Simulation summary

Ni2CuIn2 (P3m1) was studied in PBEsol+DMFT, where its maximum PM-phase persistent d-shell moment equals 0.068 μB, its instantaneous d-shell moment (maximum over sites) equals 0.970 μB and its quasiparticle mass enhancement equals 1.234. RhTa (P4/mmm) was studied in PBEsol+DMFT, where its maximum PM-phase persistent d-shell moment equals 0.038 μB, its instantaneous d-shell moment (maximum over sites) equals 1.252 μB and its quasiparticle mass enhancement equals 1.034. Within PBEsol+DMFT, Co2FeAl (Fm-3m) is found to have a maximum PM-phase persistent d-shell moment of 2.546 μB and an instantaneous d-shell moment (maximum over sites) of 2.762 μB. Mn2BeMgTe4 (Cm) (+4.5% uniaxial strain along [010], other dimensions held) was studied in PBEsol+DMFT, where its maximum PM-phase persistent d-shell moment equals 4.777 μB and its instantaneous d-shell moment (maximum over sites) equals 4.801 μB. Within PBEsol+DMFT, Al3Mo2 (I4/mmm) (at 6 GPa) is found to have a maximum PM-phase persistent d-shell moment of 0.100 μB, an instantaneous d-shell moment (maximum over sites) of 1.734 μB and a quasiparticle mass enhancement of 1.105. Cr2HgO4 (I41/amd) (-2% biaxial strain in the (100) plane) was studied in PBEsol+DMFT, where its maximum PM-phase persistent d-shell moment equals 2.932 μB and its instantaneous d-shell moment (maximum over sites) equals 3.066 μB. Zr4Ti2BSb2 (Amm2) (-1% biaxial strain in the (100) plane) was studied in PBEsol+DMFT, where its maximum PM-phase persistent d-shell moment equals 0.077 μB, its instantaneous d-shell moment (maximum over sites) equals 1.617 μB and its quasiparticle mass enhancement equals 1.069. CrAg3H6 (C2/m) was studied in PBEsol+DMFT, where its maximum PM-phase persistent d-shell moment equals 3.229 μB and its instantaneous d-shell moment (maximum over sites) equals 3.435 μB. VSn2PtSe8 (P3m1) (-1.6% uniaxial strain along [0001]) was studied in PBEsol+DMFT, where its maximum PM-phase persistent d-shell moment equals 1.688 μB, its instantaneous d-shell moment (maximum over sites) equals 2.271 μB and its quasiparticle mass enhancement equals 2.790. Within PBEsol+DMFT, Mn4OsGe (Cmmm) is found to have a maximum PM-phase persistent d-shell moment of 1.425 μB, an instantaneous d-shell moment (maximum over sites) of 2.438 μB and a quasiparticle mass enhancement of 2.377. Within PBEsol+DMFT, Pt3Ir4Fe2 (C2/m) (remark: not the ground state) is found to have a maximum PM-phase persistent d-shell moment of 2.147 μB and an instantaneous d-shell moment (maximum over sites) of 2.556 μB. Within PBEsol+DMFT, NiFe2Zr3 (I4/mmm) is found to have a maximum PM-phase persistent d-shell moment of 0.337 μB, an instantaneous d-shell moment (maximum over sites) of 1.732 μB and a quasiparticle mass enhancement of 1.335. GaAuNb (P-6m2) was studied in PBEsol+DMFT, where its maximum PM-phase persistent d-shell moment equals 0.182 μB, its instantaneous d-shell moment (maximum over sites) equals 1.774 μB and its quasiparticle mass enhancement equals 1.158. Ga5Mn2 (P4/mbm) was studied in PBEsol+DMFT, where its maximum PM-phase persistent d-shell moment equals 1.922 μB and its instantaneous d-shell moment (maximum over sites) equals 2.604 μB. Within PBEsol+DMFT, Ni3Fe (P4/mmm) (on the lattice of FePt3) is found to have a maximum PM-phase persistent d-shell moment of 2.879 μB and an instantaneous d-shell moment (maximum over sites) of 2.985 μB. NbW (P4/mmm) was studied in PBEsol+DMFT, where its maximum PM-phase persistent d-shell moment equals 0.082 μB, its instantaneous d-shell moment (maximum over sites) equals 1.720 μB and its quasiparticle mass enhancement equals 1.049.